With harmonic transition-state theory on r²SCAN+rVV10//rev-vdW-DF2, we obtain for the elementary step CHCCHCCF2* → CCCHCCF2* + H* on the Al/Cu-terminated θ-CuAl2(101) surface (remark: the same calculation in rev-vdW-DF2 missed its lab check on barriers; the surface itself rearranges) a base-10 logarithm of the forward reaction rate constant in s⁻¹ at 200 °C of 2.5, a base-10 logarithm of the forward reaction rate constant in s⁻¹ at 300 °C of 4.5, a base-10 logarithm of the forward reaction rate constant in s⁻¹ at 400 °C of 5.9, a log₁₀(k_−1/s⁻¹), reverse step, per site with θ = 1 for each reacting adsorbate, T = 300 °C of 3.9 and a log10 γ at 300 °C, γ = reaction probability per gas-surface collision of 0.0.
With harmonic transition-state theory on r²SCAN+rVV10//rev-vdW-DF2, we obtain for the reaction MoCl4* → MoCl3* + Cl* on Mo(110) precovered with 7.1 NH per nm² (1.12 nm² cell) (remark: the same calculation in rev-vdW-DF2 missed its lab check on clean surfaces' barriers; the layer rearranges into a higher form than its reference, and a lower one may exist; it may split as it lands; the layer has a lower arrangement that the search missed; the search may have missed a lower arrangement of the layer; may be too fast, as any rise to the separated fragments isn't counted) a base-10 logarithm of the forward reaction rate constant in s⁻¹ at 200 °C of 8.8, a base-10 logarithm of the forward reaction rate constant in s⁻¹ at 300 °C of 9.5 and a base-10 logarithm of the forward reaction rate constant in s⁻¹ at 400 °C of 10.0.
Calculations on the reaction Ru(hfac)2(CO)2* → Ru(hfac)(CO)2* + hfac* on Ru(0001) precovered with 5.0 O per nm² (1.59 nm² cell, hfac: hexafluoroacetylacetonate) with harmonic transition-state theory on RPBE//rev-vdW-DF2 (remark: the barrier may be too high, as the path starts above the reactants' lowest state; DFT didn't follow the whole path; may be too fast, as any rise to the separated fragments isn't counted; the reactant is unbound in this method, so this means little) yield a base-10 logarithm of the forward reaction rate constant in s⁻¹ at 200 °C of 3.1, a base-10 logarithm of the forward reaction rate constant in s⁻¹ at 300 °C of 4.9 and a base-10 logarithm of the forward reaction rate constant in s⁻¹ at 400 °C of 6.2.
With harmonic transition-state theory on optB88-vdW//rev-vdW-DF2, we obtain for SiH(CH3)3* dissociation to Si(CH3)3* + H* on Cl/Ir(111) with 7.8 Cl atoms/nm² (supercell area of 1.03 nm²) (remark: the same calculation in rev-vdW-DF2 missed its lab check on clean surfaces' barriers; the search may have missed a lower arrangement of the layer; may be too fast, as any rise to the separated fragments isn't counted) a base-10 logarithm of the forward reaction rate constant in s⁻¹ at 200 °C of 6.0, a base-10 logarithm of the forward reaction rate constant in s⁻¹ at 300 °C of 6.7 and a base-10 logarithm of the forward reaction rate constant in s⁻¹ at 400 °C of 7.2.